Computed values

epsilon-Cu3Sn(100) surface in Pmmn, 6.4 Å film / DFT (r2SCAN) / density of states within about 0.2 eV of the Fermi level 0.373 states/eV per atom
HfSiC2 in P3m1, (11-20) surface, 8.3 Å film / DFT (PBE) / electron affinity 2.92 eV
PtTe in R-3m, sheet, 3 layers / PBE+D3(BJ) / mean distance to the nearest neighbour 2.607 Å / height between the outermost atoms 17.06 Å / mean spacing of the layers 6.546 Å
CuO(101) surface in P42/mmc, 10.2 Å film / DFT (r2SCAN) / work function 5.41 eV [experiment: CuO (C2/c): work function = 5.34 eV (photoelectric threshold of semiconductor, surface possibly not fully clean)]